Calculated properties

r2SCAN meta-GGA predicts that CrPdO4 (No. 109) has an interband imaginary permittivity ε″ at 3 eV of 7.7 and an interband imaginary permittivity ε″ at 5 eV of 12.
r2SCAN meta-GGA gives Al5Fe5Y2 (No. 47) (remark: metallic, and in good metals electrons carry most of the heat) a B/G of 1.50, a longitudinal sound velocity of 6.17 km/s, a S-wave velocity VS of 3.67 km/s, an average elastic wave velocity vm of 4.06 km/s, a characteristic Debye temperature Θ of 478 K and a κph,min of 1.2 W/(m K).
HSE06 hybrid DFT gives Pa2Ba3O5N2 (No. 139) a computed band-gap energy of 3.4 eV.
r2SCAN meta-GGA predicts that InAg3F6 (No. 167) has a per-atom electron population of the occupied Ag(4d) states of 9.9, an occupied Ag 4d band center relative to the valence band maximum of -0.78 eV, a per-atom electron population of the occupied In(5s) states of 0.4, an occupied In 5s band center relative to the valence band maximum of -6.29 eV, a per-atom electron population of the occupied In(5p) states of 0.5 and an occupied In 5p band center relative to the valence band maximum of -4.75 eV.
r²SCAN+rVV10 predicts that Sr3CaSb2 (Ibam) has a nearest-neighbour Ca–Sb distance of 3.37 Å and a nearest-neighbour Sr–Sb distance of 3.39 Å.
r2SCAN meta-GGA predicts that Zn3Al (C2/m) has a C44 of 17.9 GPa, a C55 of 31.9 GPa, a C66 of 48.1 GPa, a C15 of -15.9 GPa, a C25 of -16.7 GPa and a C35 of 23.9 GPa.
r²SCAN+rVV10 predicts that FrCu2ICl2 (P21/m) has a mean atomic volume of 28 Å³/atom.
HSE06 hybrid DFT gives KPbGaF6 (P312) a computed band-gap energy of 5.7 eV.
r2SCAN meta-GGA gives the Mössbauer hyperfine parameters of 99Ru in Ru6CaP4 (No. 187) an average isomer shift relative to Ru metal of -0.45 mm/s.
r2SCAN meta-GGA gives GaRhHfMg (No. 216) a bulk modulus K of 130 GPa.
r2SCAN meta-GGA predicts that Ag6S2F (C2/m) has a R(450 nm) of 35 %, a R(550 nm) of 33 %, a R(633 nm) of 31 % and a R(650 nm) of 31 %.
r2SCAN meta-GGA gives Mg3Pd2In2 (R-3m) a C11 of 146 GPa, a C12 of 102 GPa, a C13 of 30.7 GPa, a C33 of 104 GPa, a C44 of 24.5 GPa and a C14 of 0.9 GPa.
r²SCAN+U+rVV10 shifted to the HSE06 gap gives FeC2O4·2H2O (C2/c) a real part of the refractive index at 589 nm with the electric field 3° off the a axis of 1.52, a refractive index (589 nm, nearly ⊥ ab plane) of 1.66 and a refractive index n along [010] at λ = 589 nm of 1.82.
r2SCAN meta-GGA gives BaSrAu10 (Pmmm) an energy width ΔE of the hyperbolic window of 0.00 eV and a mean imaginary dielectric constant ε₂ due to interband transitions at wavelengths of 800 to 2500 nm of 17.
r2SCAN meta-GGA predicts that Al2ZnY3 (No. 164) has a mean atomic volume of 23 Å³/atom.
r2SCAN meta-GGA predicts that RhCdIO6 (No. 163) has a mh* (ab plane) of 3.9 m_0 and a mh* (∥ c) of 6.3 m_0.
r²SCAN with spin–orbit coupling predicts that ZnBa2O3 (No. 15) has a VB spin splitting of 0.00 meV, a VB spin-splitting coefficient α of 0.00 eV Å, a spin-splitting energy ΔE (CB) of 0.00 meV and a linear spin-splitting coefficient of the conduction band of 0.00 eV Å.
r²SCAN+rVV10 shifted to the HSE06 gap gives HgC4N2H4Cl2 (No. 12) a refractive index at 589 nm at 18° to the c axis of 1.80, a refractive index n along [010] at λ = 589 nm of 1.92 and a real part of the refractive index at 589 nm with the electric field 13° off the a axis of 2.06.
r2SCAN meta-GGA gives Pt2Sr3P3 (No. 63) a plasma frequency of 2.54 eV, a Fermi velocity vF (rms) of 4.48 ×10⁵ m/s, a figure of merit ρ0λ of 38.7 ×10⁻¹⁶ Ω m², a lowest plasma frequency ωp of 1.24 eV, a ħω_p (max) of 4.03 eV and a product of bulk resistivity and mean free path (ρ0λ) along the optimal axis of 17.3 ×10⁻¹⁶ Ω m².
r2SCAN meta-GGA gives Hf2S (P63/mmc) an electric field gradient (EFG) Vzz at hafnium nuclei of -0.76 ×10²¹ V/m², a hafnium electric field gradient (EFG) asymmetry parameter of 0.00, a magnitude of e²qQ/h at the Hf site of 62.3 MHz, a highest Hf NQR frequency of 13.4 MHz, an electric field gradient (EFG) Vzz at sulfur nuclei of 1.96 ×10²¹ V/m² and a sulfur electric field gradient (EFG) asymmetry parameter of 0.00.
r²SCAN+U gives MnNiMgF6 (No. 163) a magnitude of e²qQ/h at the Ni site of 0.339 MHz, a highest Ni NQR frequency of 0.170 MHz, an electric field gradient (EFG) Vzz at manganese nuclei of 0.101 ×10²¹ V/m², a manganese electric field gradient (EFG) asymmetry parameter of 0.00, a magnitude of e²qQ/h at the Mn site of 0.808 MHz and a highest Mn NQR frequency of 0.243 MHz.
r²SCAN+rVV10 shifted to the HSE06 gap gives C10H12ClNO3S (No. 2) a static refractive index n(0) of 1.70, a high-frequency dielectric constant of 2.90, a real refractive index (589 nm) of 1.74, a static electronic birefringence of 0.252, an optical anisotropy Δn (589 nm) of 0.279 and an Abbe coefficient of 30.
r²SCAN+rVV10 gives C9H13ClNO2P (No. 2) a C11 of 19.3 GPa, a C12 of 3.3 GPa, a C13 of 5.9 GPa, a C22 of 21.6 GPa, a C23 of 7.3 GPa and a C33 of 15.7 GPa.
r2SCAN meta-GGA predicts that AuPt2V (No. 123) has a mean net atomic charge of V from Bader analysis of 1.29 e, a mean net atomic charge of Pt from Bader analysis of -0.61 e and a mean net atomic charge of Au from Bader analysis of -0.06 e.